Simulation summary

LAK on r2SCAN geometries gives an O atom (bonded to 1 In and 3 Zn; 3.46 Å from the defect) at an O vacancy holding two H (charge +2; as one H on metal and a hydroxyl; the missing O was bonded to 2 In and 2 Zn; nearest metals Zn at 1.8 Å, In at 2.1 Å, In at 2.4 Å, Zn at 3.0 Å and Ga at 3.4 Å) in amorphous In-Ga-Zn oxide (In:Ga:Zn = 1:1:2) (remark: such values missed their lab check; a learned potential made the glass) a quadrupole coupling C_Q of ¹⁷O of 2.18 MHz.
one-shot HSE06 on r2SCAN+rVV10 orbitals and geometries predicts that an unsupported 3-cation-layer HfO2 (111) slab cleaved from the centrosymmetric orthorhombic Pbcn phase (4.9 x 5.7 x 5.2 Å reference cell for hkl, uncovered surfaces) (remark: not checked against measurements; it may have no barrier to the lower form; only metastable) has a surface energy (mean of both faces) of 1.35 J/m² and an energy relative to the bulk monoclinic (P21/c) phase of 738.9 meV per cation.
rev-vdW-DF2//r2SCAN+rVV10 predicts that the reaction Si-H* + RuCp2 → Si-Ru(C5H5)* + CpH (ligand exchange on a hydrogen-ended surface) on Si(100)-(2×1), with one H on each dimer atom (1.18 nm² cell) (remark: not checked against measurements) has an adsorption energy before reaction (negative if bound) of -0.53 eV and a reaction energy (from the separated reactants to the separated products) of 1.25 eV.
LDA predicts that Zr-substituted anatase TiO2 (1 Zr on Ti sites per 8 formula units) (stress-free, space group P-42m, the ideal anatase cell's axes a ≤ b, single domain at 0 K and fixed strain) (remark: the same calculation in r2SCAN+rVV10 missed its lab check) has a permittivity between fields of ±1 MV/cm (along b) of 61.3, a polarization induced by 1 MV/cm (along b) of 5.34 μC/cm² and an energy density stored at 1 MV/cm (along b) of 2.62 J/cm³.
ωB97M-V/SMD//B3LYP-D4 gives the first intermediate in the aqueous cleavage of the Si-O bond of Si(OH)3-OB(OH)2 (a cluster model of borosilicate glass) by HF2⁻ (3 further explicit waters, etchant at 1 mol/L, associative path; at this point: adduct) a Si-O Wiberg bond order (bond to the leaving group) of 0.53, an intrinsic atomic orbital charge on the central Si of 1.92 e, an intrinsic atomic orbital charge on the leaving O of -0.88 e and a Si-F Wiberg bond order (new bond) of 0.47.
r²SCAN gives an O atom (bonded to 2 Ga and 2 Zn at 1.91 to 2.25 Å) in amorphous GaZnO_x (Ga/Zn = 1/1) (quenched sample no. 2, free of defects) (remark: such values missed their lab check; a learned potential made the glass) a quadrupole coupling C_Q of ¹⁷O of 2.39 MHz and a field-gradient asymmetry η of 0.46.
r²SCAN gives tetragonal (P42/nmc) HfO2 with La on 6.25% of the cation sites and compensating vacancies on 1.56% of the O sites (clamped to the polar phase's (001) plane at -3% biaxial strain, in its own lowest orientation, one quasi-random Hf30La2O63 cell) (remark: the same calculation in r2SCAN+rVV10 missed its lab check; the tetragonal cell is distorted, and is tetragonal only on average) a mean static permittivity (at fixed strain) of 32.5, a static permittivity normal to the film (at fixed strain, with its fourfold axis in the film's plane) of 39.8, a lowest principal static permittivity (at fixed strain) of 24.6, a middle principal static permittivity (at fixed strain) of 30.2 and a highest principal static permittivity (at fixed strain) of 42.5.
r²SCAN gives an O atom (bonded to 1 Ga and 3 Zn; 2.82 Å from the defect) at interstitial H (charge +1; as a hydroxyl; nearest metals Ga at 2.4 Å, Ga at 2.6 Å, Zn at 2.6 Å, Zn at 2.9 Å and Ga at 3.0 Å) in InGaZnO4 in a low-density amorphous state at 5.53 g/cm³ (remark: such values missed their lab check; a learned potential made the glass) a quadrupole coupling C_Q of ¹⁷O of -2.76 MHz and a field-gradient asymmetry η of 0.75.
ωB97M-V//ωB97X-D3(BJ) predicts that gaseous Mo(O)MeCl (name: chloro(methyl)oxomolybdenum) has a Mo 4d share of the orbital emptied by vertical ionization of 62 %, a Mo 5s share of the orbital emptied by vertical ionization of 16 %, a C 2p share of the orbital emptied by vertical ionization of 11 %, a O 2p share of the orbital emptied by vertical ionization of 6 % and a root-mean-square radius of the orbital emptied by vertical ionization of 1.4 Å.
RPBE//rev-vdW-DF2 gives dissociation of adsorbed Ru(cyclo[CCH2CH2CHCHCH2CH2CH]) into Ru* and cyclo[CCH2CH2CHCHCH2CH2CH]* on Ru(0001) (remark: only an estimate, as no saddle converged) an activation barrier from the adsorbed reactant of 1.38 eV.
RPBE//rev-vdW-DF2 predicts that the O-transfer step from adsorbed CH3NCH(O)O to the Cu(111) surface, CH3NCH(O)O* → CH3NCHO* + O* has an activation barrier from the adsorbed reactant of 0.12 eV.
scalar-relativistic r2SCAN gives a free pair of neutral selenium and lead atoms (lowest state found, φ defined by V(r) = (Z_1Z_2e²/4πε_0r)φ(r)) (remark: not checked against measurements; lacks spin-orbit coupling, which matters here) a screening function (1.8 Å apart) of 0.000153, a screening function (2 Å apart) of -9.09e-05 and a screening function (2.2 Å apart) of -0.000213.
scalar-relativistic r2SCAN predicts that a free pair of neutral magnesium and krypton atoms (unrestricted formalism, lowest electronic state obtained) has an expectation value of S² (0.2 Å apart) of 2.00, an expectation value of S² (0.25 Å apart) of 2.00, an expectation value of S² (0.3 Å apart) of 1.00, an expectation value of S² (0.35 Å apart) of 1.00, an expectation value of S² (0.4 Å apart) of 1.00 and an expectation value of S² (0.45 Å apart) of 1.00.
r²SCAN predicts that Sc on Ga's site next to a vacancy of N in wurtzite GaN in P63mc (net spin 1 μB at charge 0 and 2 μB at charge -1) (remark: the spin is unsure; one charge would lose its carrier to a band; from an extrapolated curve; such barriers missed their lab check, and real ones can be far lower) has a classical capture barrier from the configuration-coordinate curves (hole capture at charge -1) of 1.81 eV.
PBE0-D3(BJ)//ωB97X-D3(BJ) gives gaseous IrMeCl2 (name: dichloro(methyl)iridium) (remark: not checked against measurements; a ground state's spin is unsure) an adiabatic ionization energy of 9.18 eV.
r2SCAN-D4//ωB97X-D3(BJ) predicts that gaseous CuCl(PF3) (name: chloro(trifluorophosphine)copper) (remark: not checked against measurements; the double hybrid and the other functionals disagree) has an adiabatic ionization energy of 9.74 eV.
ωB97X-D3(BJ) predicts that the gas-phase protolysis Ir(C2H4)2Cp + HCl → Ir(C2H4)2Cl + CpH has a Ir-C distance (reacting bond in the first reactant) of 2.19 Å, a Ir-C Mayer bond order (reacting bond in the first reactant) of 1.98, a Hirshfeld charge on the Ir in the first reactant of 0.20 e, a H-Cl distance (reacting bond in the second reactant) of 1.28 Å and a H-Cl Mayer bond order (reacting bond in the second reactant) of 0.99.
ωB97M-V/C-PCM//B3LYP-D4 predicts that the solution-phase reaction Si(CH3)4 + H2O → CH4 + Si(OH)(CH3)3 (solvent: water) (1 M undissociated species in pure water, implicit solvent only) (remark: checked against only a few measurements) has a Gibbs energy of reaction at 25 °C of -106.6 kJ/mol.
rev-vdW-DF2 predicts that the H-transfer step from adsorbed CH3C(CH2)N to the Co(0001) surface, CH3C(CH2)N* → CH3C(CH)N* + H* (remark: not checked against measurements) has a reaction energy (each species adsorbed separately) of -0.01 eV.
PW6B95-D3(BJ)//ωB97X-D3(BJ) gives an intermediate structure in the gas-phase conversion of Mo(CO)5 and HI into MoHI(CO)5 by oxidative addition (on the singlet surface, new bonds made with the old ones still present) (remark: not checked against measurements) an enthalpy at 298 K relative to the separated reactants of -62.9 kJ/mol.
RPBE on rescaled r2SCAN geometries predicts that a freestanding 1.84 nm thick membrane with (111) surface orientation, made of cubic cobalt disilicide in Fm-3m (18 atomic layers thick, terminated on each side by Si 0.77 Å above the next Co plane before relaxation, ordered top-side H adsorption at 8.2×10¹⁴ atoms/cm², [10-1] transport at 300 K) (remark: not checked against measurements) has a ballistic conductance per width (Fermi level shifted by -0.2 eV) of 17.7 G₀/nm, a ballistic conductance per width (Fermi level shifted by -0.1 eV) of 16.2 G₀/nm, a ballistic conductance per width (Fermi level shifted by +0.1 eV) of 15.3 G₀/nm and a ballistic conductance per width (Fermi level shifted by +0.2 eV) of 14.1 G₀/nm.
ωB97M-V/SMD//B3LYP-D4 gives aqueous-phase oxidation by the HO2⁻ anion of the Si–H bond in SiGe modeled as a Si(GeH3)2(SiH3)–H cluster (with 3 extra water molecules treated explicitly, 1 mol L⁻¹ etchant, oxidation via a multistep mechanism) (remark: this method missed its lab check; probably too high, as this functional overestimates saddles with a long O-O bond) a gas-phase electronic part of the Gibbs energy barrier at 25 °C of -47.0 kJ/mol, a continuum solvation part of the Gibbs energy barrier at 25 °C of 89.9 kJ/mol, a zero-point part of the Gibbs energy barrier at 25 °C of 0.0 kJ/mol, a thermal enthalpy part of the Gibbs energy barrier at 25 °C of 1.8 kJ/mol and an entropic (-TΔS) part of the Gibbs energy barrier at 25 °C of 51.4 kJ/mol.
RPBE gives Ni at the Rh(111)/TiN(111) coincidence interface with Ti-terminated TiN (solute coverage 1 atom per 1.00 nm², 16:13 coincidence cell, 13.9° rotation, TiN strained -0.4% and -0.4%) (remark: not checked against measurements; an idealized interface, with no sites tried inside the TiN) a segregation energy from a substitutional site in bulk Rh (negative if bound) (most stable site) of -0.13 eV.
r2SCAN-D4//ωB97X-D3(BJ) predicts that the gas-phase dissociative electron attachment e⁻ + SiH2(tBu) → SiH2⁻ + tBu (remark: not checked against measurements) has a thermochemical threshold energy at 0 K of 1.04 eV.